[DFT (r2SCAN)] BaReO4 [#88]: total magnetic moment per atom = 0.0 μB per atom
[DFT (r2SCAN)] AcFePdH6 [#187]: total magnetic moment per atom = 0.0 μB per atom